Calculated properties

Q: What does MACE-MPA-0 (machine-learned potential) give for hexagonal AuLaPb (space group P63mc) (under +2.25% shear between [1-100] and [0001])?
A: The total energy per atom referenced to zero strain is 1.570 meV per atom and the shear stress component is 0.810 GPa.

Task: estimate the r2SCAN+D3(BJ)-ATM result for SrSb4O6Br2 (space group I4/mmm) (+1.5% biaxial strain in the (001) plane, other dimensions held).
Answer: total energy per atom referenced to zero strain 5.464 meV per atom and average in-plane stress (tensile positive) 3.149 GPa

Q: What does SOGGA give for AlB2-type yttrium disilicide (under +3.38% shear between [1-100] and [11-20]) (remark: doubtful: the k-mesh, or the interpolation on it, may be too coarse)?
A: The total energy per atom referenced to zero strain is -1.344 meV per atom and the shear stress component is -0.236 GPa.

Task: estimate the MACE-MPA-0 (machine-learned potential) result for rhombohedral AlAs4B3 (space group R3m) (+1% [1-100] uniaxial strain).
Answer: total energy per atom referenced to zero strain 0.579 meV per atom and σ (uniaxial, tension positive) 1.179 GPa